Simulation summary

monoclinic yttrium tantalum niobium oxide Y2TaNbO8 [P2] / GLLB-SC / hole conductivity effective mass (directional harmonic mean) 2.014 mₑ